DFT results

At the RPBE//rev-vdW-DF2 level, CH2CH2I adsorbed on Mo(110) precovered with 8.9 Cl per nm² (1.12 nm² cell) (remark: the same calculation in rev-vdW-DF2 missed its lab check on clean surfaces; the layer rearranges into a higher form than its reference, and a lower one may exist; an adsorbed state may be short-lived) shows a ΔE_ads relative to the clean surface (positive = weaker adsorption) of 1.98 eV.

At the RPBE//rev-vdW-DF2 level, CH₃* on dmpd-precovered Ru(0001) (1.3 dmpd/nm²) (1.59 nm² cell, dmpd: 2,4-dimethylpentadienyl) (remark: the same calculation in rev-vdW-DF2 missed its lab check on clean surfaces; the clean surface's cell may differ in width) shows a ΔE_ads relative to the clean surface (positive = weaker adsorption) of 0.18 eV.